Relaxed structures from a DFT study of a Ge dangling bond (backed by three Ge) near the interface of HfO2 on Ge(001)

They can include metastable forms and reference structures, such as a clean host or a free molecule. Learned potentials proposed many of the starting structures, and made any amorphous part.

A reaction's end (Ge88H6Hf37O86), relaxed in r2SCAN:
217
Lattice="11.3521 0 0 0 11.3521 0 -0.0988 -0.4446 27.7928" pbc="T T T"
Ge 11.088 8.842 0.41
Ge 0.415 2.499 0.479
Ge 8.196 5.545 0.518
Ge 5.895 7.982 0.486
Ge 2.705 0.07 0.594
Ge 8.774 0.03 0.661
Ge 5.146 3.282 0.67
Ge 3.342 5.052 0.677
Ge 9.853 7.063 1.658
Ge 7.115 9.824 1.709
Ge 4.241 1.405 1.93
Ge 1.32 9.93 1.947
Ge 10.122 1.445 2.047
Ge 1.503 4.126 1.961
Ge 6.973 4.135 2.047
Ge 4.246 6.937 1.956
Ge 11.314 5.639 3.153
Ge 8.51 8.44 3.238
Ge 5.694 11.246 3.198
Ge 2.793 8.444 3.259
Ge 8.528 2.776 3.356
Ge 2.814 2.697 3.452
Ge 5.672 5.629 3.471
Ge 0.027 11.29 3.492
Ge 7.105 1.28 4.694
Ge 9.938 4.257 4.715
Ge 1.381 6.999 4.664
Ge 4.255 9.868 4.68
Ge 4.242 4.158 4.806
Ge 7.117 7.08 4.774
Ge 9.893 9.824 4.753
Ge 1.433 1.337 4.9
Ge 5.699 2.717 6.14
Ge 2.796 5.601 6.134
Ge -0.013 8.401 6.127
Ge 8.491 -0.098 6.159
Ge 11.328 2.811 6.189
Ge 8.525 5.646 6.173
Ge 5.66 8.473 6.157
Ge 2.879 11.245 6.211
Ge 7.099 4.172 7.549
Ge 4.214 7.024 7.548
Ge 4.301 1.333 7.61
Ge 9.898 1.348 7.572
Ge 1.419 4.213 7.603
Ge 9.945 7.03 7.615
Ge 1.407 9.809 7.56
Ge 7.087 9.867 7.6
Ge 5.639 5.585 8.943
Ge -0.018 -0.104 8.954
Ge 5.697 -0.086 9.036
Ge 2.857 2.773 8.989
Ge 8.511 2.787 9
Ge 0.002 5.608 9.027
Ge 2.796 8.403 9.004
Ge 8.53 8.473 9.018
Ge 1.408 1.32 10.334
Ge 7.07 7.011 10.333
Ge 7.117 1.359 10.425
Ge 4.243 4.208 10.447
Ge 9.968 4.168 10.433
Ge 4.228 9.828 10.38
Ge 1.367 7.032 10.482
Ge 9.955 9.882 10.488
Ge 8.531 5.664 11.748
Ge 2.802 -0.086 11.751
Ge 0.035 2.679 11.817
Ge 5.684 2.758 11.828
Ge 5.629 8.377 11.76
Ge 8.58 0.024 11.885
Ge 2.743 5.569 11.879
Ge 0 8.462 11.977
Ge 7.287 4.087 13.137
Ge 7.052 9.904 13.069
Ge 4.159 1.361 13.168
Ge 4.193 6.971 13.237
Ge 1.325 4.139 13.308
Ge 1.482 9.926 13.339
Ge 10.048 1.343 13.42
Ge 9.894 6.994 13.355
Ge 5.894 5.63 14.3
Ge 5.505 -0.184 14.435
Ge 10.815 5.091 14.547
Ge 8.185 8.354 14.543
Ge 9.122 3.286 14.612
Ge 3.181 8.729 14.627
Ge 2.621 2.541 14.68
O 6.758 7.214 14.7
Ge 0.265 0.08 14.905
O 4.38 9.994 15.233
O 1.478 1.34 15.526
H 6.316 0.475 15.567
O 5.836 5.185 16.014
H 11.263 5.344 15.974
O 3.535 2.848 16.117
O 2.57 8.455 16.225
O 8.708 2.998 16.318
O 7.981 8.802 16.252
O 10.874 10.792 16.333
O 2.985 5.631 16.354
O 8.447 5.92 16.668
Hf 6.557 7.102 16.855
O -0.012 7.908 17.016
O 4.935 8.053 17.189
O 4.303 0.53 17.329
Hf 1.809 6.898 17.426
O 8.059 0.486 17.48
O 5.762 3.015 17.5
Hf 7.475 4.165 17.465
Hf 3.964 4.398 17.544
O 2.058 10.642 17.532
Hf 3.995 9.799 17.558
Hf 2.403 1.305 17.715
O 0.235 5.64 17.919
Hf 6.185 1.091 17.955
Hf 0.225 9.707 18.038
O 2.177 3.328 18.1
Hf 9.803 6.711 18.19
Hf 8.147 9.811 18.151
O 6.083 10.266 18.192
O 5.81 5.611 18.36
Hf 9.71 1.545 18.497
O 7.581 7.695 18.522
O 0.476 1.202 18.569
O 9.834 8.612 18.838
O 9.836 10.891 18.837
O 2.782 5.673 18.89
O 1.847 8.325 18.891
O 8.011 2.696 18.973
O 10.435 3.469 18.963
O 8.296 5.24 18.966
Hf 0.879 4.266 19.288
O 3.931 9.881 19.572
O 2.864 1.12 19.747
O 5.733 0.962 19.854
O 4.229 3.754 19.86
Hf 6.757 6.425 19.931
O 0.563 10.212 20.059
O 7.731 10.177 20.128
O 10.211 6.13 20.172
Hf 9.042 4.011 20.465
O 5.945 8.153 20.507
O 10.058 1.369 20.599
Hf 5.725 10.232 20.57
Hf 0.976 0.856 20.657
Hf 2.401 9.096 20.749
O 1.239 2.875 20.82
Hf 3.386 5.429 20.846
Hf 4.413 2.081 20.888
O 1.229 5.445 21.008
Hf 9.567 10.392 20.95
O 7.829 5.424 21.334
O 3.332 7.354 21.327
O 5.349 5.775 21.474
O 10.441 3.919 21.907
Hf 10.968 6.744 21.927
O 9.533 8.576 21.898
O 4.167 9.545 22.033
O 2.009 10.84 21.98
O 8.048 3.006 22.055
O 0.889 8.317 22.129
O 5.423 0.321 22.214
O 10.897 -0.133 22.358
O 8.363 0.138 22.357
Hf 5.153 7.757 22.4
O 3.205 1.749 22.471
O 5.333 3.138 22.492
O 3.031 4.394 22.534
Hf 1.004 3.892 22.623
Hf 9.664 1.834 22.733
O 6.743 9.214 22.718
Hf 6.762 4.489 22.77
Hf 3.642 -0.125 23.287
O 9.528 6.44 23.347
O 0.352 2.048 23.382
O 6.763 6.697 23.374
Hf 0.594 9.875 23.445
O 0.628 5.722 23.523
Hf 8.378 8.206 23.639
Hf 6.802 -0.188 23.726
Hf 3.852 3.203 23.97
O 4.589 7.479 24.326
O 2.431 9.866 24.292
O 9.559 3.409 24.419
O 10.328 9.057 24.433
O 9.299 0.981 24.612
O 4.996 10.419 24.606
O 6.73 1.62 24.744
O 1.866 3.692 24.665
O 7.389 4.54 24.729
O 4.892 4.723 24.769
O 3.107 1.394 24.915
O 7.971 9.891 24.888
O 0.295 -0.146 25.131
Hf 9.377 5.387 25.057
Hf 1.132 1.72 25.23
Hf 6.082 6.305 25.288
Hf 1.446 5.728 25.439
O 8.127 7.003 25.462
Hf 3.67 8.869 25.546
Hf 8.268 2.449 25.627
Hf 9.717 10.632 25.584
O 2.173 7.527 25.679
O 11 5.742 26.166
O 11.186 2.476 26.645
O 5.24 7.824 26.644
O 2.603 4.962 26.914
H 0.314 8.049 26.887
O 8.527 0.599 26.991
H 5.519 2.479 27.042
O 8.638 4.123 26.951
H 6.14 0.027 27.142
H 5.495 -0.345 27.166
O 3.365 9.95 27.226
O 1.572 0.895 27.583
O 6.704 6.065 27.607
O 9.872 9.78 27.581

A reaction's end (Ge88H6Hf37O86), relaxed in HSE06:
217
Lattice="11.3521 0 0 0 11.3521 0 -0.0988 -0.4446 27.7928" pbc="T T T"
Ge 11.086 8.822 0.432
Ge 0.41 2.484 0.493
Ge 8.183 5.541 0.516
Ge 5.889 7.979 0.487
Ge 2.694 0.057 0.599
Ge 8.788 -0.001 0.663
Ge 5.121 3.282 0.681
Ge 3.318 5.051 0.691
Ge 9.844 7.046 1.67
Ge 7.109 9.815 1.713
Ge 4.229 1.393 1.934
Ge 1.492 4.112 1.978
Ge 6.962 4.129 2.047
Ge 4.243 6.931 1.963
Ge 1.315 9.922 1.963
Ge 10.118 1.428 2.057
Ge 11.304 5.629 3.161
Ge 8.503 8.43 3.243
Ge 5.691 11.241 3.2
Ge 2.79 8.437 3.265
Ge 8.52 2.768 3.353
Ge 2.808 2.685 3.461
Ge 5.667 5.622 3.475
Ge 0.024 11.282 3.508
Ge 7.1 1.275 4.694
Ge 9.93 4.248 4.716
Ge 1.377 6.99 4.665
Ge 4.251 9.862 4.681
Ge 4.237 4.149 4.806
Ge 7.11 7.073 4.779
Ge 9.886 9.814 4.758
Ge 1.429 1.33 4.912
Ge 5.696 2.711 6.14
Ge 2.792 5.596 6.132
Ge -0.016 8.393 6.128
Ge 11.321 2.807 6.191
Ge 8.521 5.64 6.175
Ge 5.655 8.469 6.158
Ge 2.879 11.237 6.216
Ge 8.486 11.251 6.158
Ge 7.094 4.167 7.547
Ge 4.208 7.021 7.544
Ge 4.299 1.329 7.611
Ge 9.893 1.344 7.571
Ge 1.414 4.209 7.6
Ge 9.943 7.024 7.615
Ge 1.403 9.802 7.56
Ge 7.083 9.866 7.597
Ge -0.021 -0.108 8.948
Ge 5.634 5.582 8.937
Ge 5.695 -0.09 9.035
Ge 2.852 2.771 8.985
Ge 8.508 2.785 8.998
Ge 0.003 5.605 9.026
Ge 2.793 8.399 9.004
Ge 8.528 8.475 9.011
Ge 1.405 1.315 10.328
Ge 7.065 7.014 10.318
Ge 7.115 1.356 10.421
Ge 4.235 4.209 10.438
Ge 9.969 4.165 10.428
Ge 4.226 9.825 10.38
Ge 1.368 7.029 10.483
Ge 9.953 9.88 10.482
Ge 2.799 -0.088 11.748
Ge 8.535 5.676 11.726
Ge 0.033 2.674 11.812
Ge 5.674 2.757 11.811
Ge 5.629 8.374 11.754
Ge 8.582 0.024 11.879
Ge 2.745 5.568 11.881
Ge 0 8.464 11.969
Ge 7.281 4.096 13.092
Ge 7.051 9.904 13.058
Ge 4.156 1.366 13.161
Ge 4.199 6.973 13.238
Ge 1.323 4.132 13.303
Ge 9.891 7.001 13.34
Ge 1.478 9.924 13.336
Ge 10.046 1.341 13.416
Ge 5.914 5.638 14.289
Ge 5.502 -0.183 14.421
Ge 10.8 5.085 14.523
Ge 8.19 8.362 14.536
Ge 9.094 3.292 14.569
Ge 3.182 8.729 14.627
Ge 2.613 2.534 14.681
O 6.776 7.215 14.684
Ge 0.265 0.075 14.905
O 4.367 10.008 15.208
H 6.319 0.47 15.55
O 1.473 1.333 15.512
O 5.873 5.188 15.995
H 11.247 5.335 15.952
O 3.512 2.841 16.122
O 2.588 8.445 16.224
O 7.99 8.81 16.238
O 8.636 3.025 16.253
O 10.892 10.767 16.327
O 3.001 5.624 16.365
O 8.462 5.937 16.666
Hf 6.574 7.109 16.84
O 0.015 7.888 17.004
O 4.967 8.085 17.15
O 4.315 0.54 17.334
Hf 1.818 6.89 17.424
O 8.076 0.489 17.504
O 5.754 3.022 17.506
Hf 7.463 4.176 17.453
Hf 4.014 9.812 17.543
O 2.072 10.642 17.524
Hf 3.956 4.384 17.556
Hf 2.407 1.298 17.72
O 0.244 5.623 17.909
Hf 6.198 1.101 17.968
Hf 0.24 9.689 18.036
O 2.185 3.318 18.114
Hf 9.818 6.695 18.169
Hf 8.159 9.809 18.157
O 6.091 10.286 18.199
O 5.816 5.623 18.342
Hf 9.716 1.533 18.538
O 7.571 7.71 18.516
O 0.477 1.203 18.574
O 9.837 8.602 18.777
O 2.778 5.661 18.897
O 1.844 8.312 18.889
O 9.843 10.878 18.874
O 8.014 2.71 18.956
O 10.434 3.465 18.967
O 8.295 5.252 18.954
Hf 0.882 4.26 19.29
O 3.937 9.867 19.556
O 2.867 1.12 19.753
O 5.728 0.972 19.86
O 4.23 3.76 19.875
Hf 6.756 6.439 19.917
O 0.609 10.215 20.041
O 7.727 10.183 20.131
O 10.219 6.124 20.169
Hf 9.044 4.034 20.456
O 5.953 8.164 20.517
O 10.047 1.371 20.612
Hf 5.719 10.241 20.558
Hf 0.983 0.848 20.657
Hf 2.407 9.1 20.737
O 1.233 2.87 20.825
Hf 4.413 2.088 20.904
Hf 3.384 5.433 20.851
O 1.229 5.436 21.01
Hf 9.538 10.425 20.986
O 7.826 5.444 21.318
O 3.335 7.358 21.333
O 5.35 5.785 21.463
O 10.436 3.917 21.912
Hf 10.968 6.748 21.927
O 9.535 8.596 21.903
O 8.047 3.032 22.037
O 4.175 9.559 22.021
O 2.015 10.838 21.984
O 0.889 8.321 22.115
O 5.424 0.325 22.221
O 10.914 -0.123 22.35
O 8.364 0.164 22.374
Hf 5.153 7.768 22.395
O 3.208 1.749 22.48
O 5.33 3.148 22.511
O 3.028 4.393 22.535
Hf 1.002 3.897 22.619
Hf 9.657 1.866 22.746
O 6.748 9.226 22.733
Hf 6.761 4.508 22.753
Hf 3.645 -0.124 23.29
O 9.527 6.449 23.348
O 0.341 2.068 23.395
O 6.753 6.712 23.361
Hf 0.604 9.876 23.432
O 0.629 5.726 23.515
Hf 8.38 8.211 23.641
Hf 6.796 -0.197 23.735
Hf 3.844 3.218 23.977
O 4.594 7.496 24.325
O 2.443 9.852 24.278
O 9.519 3.405 24.423
O 10.342 9.06 24.427
O 9.352 0.978 24.627
O 4.996 10.444 24.625
O 1.857 3.699 24.667
O 7.362 4.588 24.705
O 6.776 1.602 24.772
O 4.861 4.734 24.797
O 3.096 1.408 24.916
O 7.992 9.902 24.883
O 0.319 -0.155 25.127
Hf 9.342 5.389 25.052
Hf 1.122 1.722 25.231
Hf 6.073 6.312 25.276
Hf 1.426 5.72 25.445
O 8.115 7.02 25.452
Hf 3.65 8.853 25.556
Hf 9.742 10.619 25.586
Hf 8.307 2.396 25.667
O 2.167 7.513 25.681
O 10.973 5.738 26.147
O 11.179 2.455 26.662
O 5.227 7.819 26.653
H 5.575 -0.221 26.836
O 8.612 4.125 26.943
O 2.55 4.963 26.945
H 0.326 8.011 26.921
O 8.563 0.576 27.002
H 5.485 2.474 27.052
O 3.318 9.932 27.224
H 5.964 -0.046 27.449
O 1.561 0.885 27.609
O 6.713 6.082 27.618
O 9.879 9.752 27.588

A reaction's end (Ge88H6Hf37O86), relaxed in HSE06:
217
Lattice="11.3521 0 0 0 11.3521 0 -0.0988 -0.4446 27.7928" pbc="T T T"
Ge 11.085 8.828 0.428
Ge 0.418 2.485 0.494
Ge 8.188 5.544 0.518
Ge 5.893 7.981 0.488
Ge 2.701 0.06 0.601
Ge 8.786 0.005 0.665
Ge 5.126 3.282 0.682
Ge 3.324 5.053 0.688
Ge 9.846 7.05 1.67
Ge 7.112 9.818 1.715
Ge 4.233 1.397 1.938
Ge 1.498 4.115 1.976
Ge 6.966 4.131 2.047
Ge 4.247 6.932 1.962
Ge 1.319 9.921 1.958
Ge 10.122 1.431 2.054
Ge 11.308 5.632 3.159
Ge 8.505 8.432 3.244
Ge 5.694 11.243 3.201
Ge 2.793 8.437 3.264
Ge 8.525 2.77 3.353
Ge 2.812 2.689 3.462
Ge 5.67 5.624 3.475
Ge 0.028 11.283 3.503
Ge 7.104 1.276 4.694
Ge 9.934 4.25 4.715
Ge 1.38 6.992 4.665
Ge 4.254 9.863 4.68
Ge 4.241 4.152 4.808
Ge 7.114 7.075 4.779
Ge 9.891 9.816 4.756
Ge 1.431 1.332 4.91
Ge 5.7 2.712 6.14
Ge 2.794 5.598 6.132
Ge -0.013 8.395 6.128
Ge 8.49 -0.1 6.157
Ge 11.323 2.808 6.19
Ge 8.523 5.641 6.175
Ge 5.657 8.47 6.158
Ge 2.881 11.239 6.215
Ge 7.097 4.168 7.548
Ge 4.211 7.023 7.545
Ge 4.302 1.33 7.61
Ge 9.896 1.346 7.571
Ge 1.417 4.21 7.6
Ge 9.945 7.026 7.615
Ge 1.406 9.803 7.56
Ge 7.085 9.867 7.596
Ge -0.018 -0.107 8.948
Ge 5.636 5.583 8.937
Ge 5.697 -0.089 9.034
Ge 2.855 2.771 8.984
Ge 8.51 2.786 8.999
Ge 0.005 5.606 9.025
Ge 2.795 8.4 9.004
Ge 8.53 8.475 9.01
Ge 1.407 1.316 10.328
Ge 7.067 7.015 10.318
Ge 7.117 1.356 10.421
Ge 4.237 4.209 10.438
Ge 9.97 4.166 10.428
Ge 4.228 9.826 10.379
Ge 1.369 7.03 10.483
Ge 9.954 9.881 10.481
Ge 2.8 -0.087 11.748
Ge 8.536 5.676 11.726
Ge 0.035 2.674 11.812
Ge 5.676 2.757 11.811
Ge 5.631 8.375 11.753
Ge 8.583 0.025 11.878
Ge 2.746 5.568 11.881
Ge 0.001 8.464 11.968
Ge 7.282 4.097 13.093
Ge 7.053 9.904 13.058
Ge 4.157 1.366 13.161
Ge 4.201 6.973 13.236
Ge 1.324 4.133 13.302
Ge 9.892 7.001 13.341
Ge 1.478 9.924 13.335
Ge 10.046 1.341 13.416
Ge 5.914 5.638 14.289
Ge 5.502 -0.184 14.42
Ge 10.801 5.085 14.524
Ge 8.19 8.361 14.537
Ge 9.095 3.292 14.57
Ge 3.182 8.728 14.625
Ge 2.613 2.534 14.681
O 6.777 7.215 14.684
Ge 0.264 0.075 14.905
O 4.368 10.006 15.207
H 6.32 0.469 15.55
O 1.473 1.333 15.511
O 5.871 5.187 15.995
H 11.247 5.334 15.952
O 3.512 2.84 16.121
O 2.588 8.444 16.222
O 7.989 8.809 16.239
O 8.637 3.023 16.254
O 10.89 10.767 16.326
O 3 5.622 16.363
O 8.461 5.935 16.667
Hf 6.573 7.108 16.841
O 0.015 7.886 17.002
O 4.965 8.082 17.151
O 4.313 0.538 17.331
Hf 1.816 6.889 17.422
O 8.075 0.489 17.503
O 5.754 3.021 17.505
Hf 7.463 4.175 17.455
Hf 4.012 9.81 17.54
O 2.07 10.641 17.521
Hf 3.956 4.383 17.555
Hf 2.405 1.297 17.718
O 0.243 5.623 17.909
Hf 6.196 1.099 17.963
Hf 0.238 9.688 18.035
O 2.183 3.317 18.112
Hf 9.817 6.693 18.168
Hf 8.158 9.808 18.157
O 6.089 10.285 18.196
O 5.816 5.622 18.342
Hf 9.714 1.533 18.538
O 7.569 7.709 18.516
O 0.475 1.202 18.573
O 9.836 8.602 18.771
O 2.777 5.66 18.895
O 1.842 8.31 18.888
O 9.841 10.878 18.878
O 8.013 2.709 18.957
O 10.432 3.465 18.967
O 8.294 5.251 18.956
Hf 0.881 4.258 19.289
O 3.934 9.866 19.553
O 2.866 1.119 19.751
O 5.727 0.971 19.856
O 4.229 3.76 19.871
Hf 6.755 6.438 19.918
O 0.612 10.215 20.038
O 7.722 10.182 20.13
O 10.217 6.128 20.169
Hf 9.042 4.033 20.458
O 5.951 8.162 20.517
O 10.044 1.373 20.612
Hf 5.715 10.24 20.555
Hf 0.982 0.847 20.654
Hf 2.405 9.098 20.737
O 1.232 2.869 20.824
Hf 3.384 5.433 20.849
Hf 4.412 2.088 20.899
O 1.228 5.437 21.008
Hf 9.531 10.429 20.99
O 7.823 5.44 21.32
O 3.333 7.357 21.334
O 5.349 5.785 21.464
O 10.437 3.918 21.911
Hf 10.969 6.749 21.926
O 9.534 8.599 21.904
O 8.048 3.031 22.043
O 4.172 9.556 22.017
O 2.012 10.838 21.983
O 0.887 8.323 22.117
O 5.421 0.323 22.217
O 10.912 -0.12 22.35
O 8.361 0.164 22.376
Hf 5.153 7.766 22.396
O 3.208 1.749 22.476
O 5.331 3.146 22.503
O 3.028 4.392 22.531
Hf 1.002 3.899 22.619
Hf 9.659 1.867 22.746
O 6.748 9.222 22.734
Hf 6.759 4.507 22.758
Hf 3.64 -0.125 23.285
O 9.529 6.452 23.348
O 0.343 2.07 23.395
O 6.754 6.706 23.365
Hf 0.6 9.879 23.434
O 0.631 5.728 23.516
Hf 8.38 8.213 23.642
Hf 6.788 -0.198 23.737
Hf 3.846 3.214 23.972
O 4.596 7.496 24.327
O 2.437 9.858 24.284
O 9.529 3.412 24.423
O 10.336 9.067 24.429
O 9.338 0.989 24.629
O 4.99 10.431 24.609
O 1.862 3.702 24.665
O 7.371 4.574 24.713
O 6.761 1.605 24.768
O 4.873 4.733 24.781
O 3.098 1.407 24.912
O 7.987 9.904 24.885
O 0.311 -0.148 25.127
Hf 9.352 5.393 25.053
Hf 1.125 1.726 25.23
Hf 6.076 6.311 25.279
Hf 1.435 5.727 25.443
O 8.117 7.017 25.452
Hf 3.66 8.862 25.553
Hf 9.734 10.629 25.586
Hf 8.291 2.419 25.653
O 2.174 7.521 25.684
O 10.982 5.744 26.147
O 11.191 2.461 26.664
O 5.232 7.819 26.652
O 8.62 4.128 26.947
O 2.564 4.967 26.939
H 0.32 8.019 26.915
O 8.542 0.579 27.003
H 5.489 2.47 27.053
H 5.483 -0.337 27.193
H 6.131 0.032 27.194
O 3.36 9.949 27.23
O 1.565 0.881 27.609
O 6.715 6.082 27.619
O 9.878 9.761 27.587
